Simulation summary

[DFT-PBEsol] full-Heusler MnCo₂Sn, Nb_Sn, 1 in 8: substitution energy = -0.05 eV
[HISS] TaW3S7Se in Cm, Br substituting for S (site 2 of 7), 1 in 14: near-Fermi-level density of states (DOS, window half-width ≈ 0.4 eV) = 0.149 states/eV per atom
[DFT-r2SCAN] Au₇Cu₂ intermetallic in #189, neutral V_Au (11-fold site), 27-atom cell, Au-rich: E_form = 0.33 eV
[optB88-vdW] ordered Sc₀.₆Ga₀.₄N, (001)-oriented slab, about 8 Å thick ({110} on the underlying cubic axes), with P for the outermost N: near-Fermi-level density of states (DOS, window half-width ≈ 0.2 eV) = 0.238 states/eV per atom
[vdW-DF-cx] Zn₃As₂O₈ in #2: calculated bandgap = 2.25 eV
[r2SCAN+rVV10] Ba3Fe2O5Br2 in I213, F substituting for O (4-fold site), 1 in 10 (remark: not the ground state): net μ_spin per cell = 19 μ_B, maximum spin magnetic moment on a single atom = 3.715 μ_B
[DFT-PBEsol] magnesium titanium indium carbide (MgTi₄InC₂) in #187, neutral Ti_In, 32-atom cell: near-Fermi-level density of states (DOS, window half-width ≈ 0.4 eV) = 0.728 states/eV per atom
[DFT-HSE06] Fe₂Co₅Ni₃ intermetallic in #156, Mn_Fe (next to 3 Co, 6 Fe and 3 Ni), 25% Mn: near-Fermi-level density of states (DOS, window half-width ≈ 0.4 eV) = 0.381 states/eV per atom, spin polarisation of the electronic states near the Fermi level = -47.98 %, net μ_spin per cell = 35.67 μ_B, maximum spin magnetic moment on a single atom = 3.539 μ_B